1. zinc blende InP in #216, substitutional arsenic on the indium site, charge +1, spin 1/2, about Td symmetry, nucleus: In with 4 P at 2.56 to 2.57 Å, 6.5 Å from the atom with the most spin, mean of 12 alike: PBEsol on HSE06 geometries (remark: the isotropic part lacks core polarization) A_iso(¹¹⁵In) 20.2 MHz, axial component of the ¹¹⁵In hyperfine tensor, (A∥ − a_iso)/2 1.04 MHz
2. bixbyite In2O3 in Ia-3, P on O's site, charge +2, spin 1/2, about C1 symmetry, nucleus: In with 6 O at 2.10 to 2.26 Å, 3.26 Å from the atom with the most spin: DD-PBE0 on HSE06 geometries (remark: this charge is never the stable one; the isotropic part lacks core polarization) A_iso(¹¹⁵In) 36.2 MHz, axial component of the ¹¹⁵In hyperfine tensor, (A∥ − a_iso)/2 3.21 MHz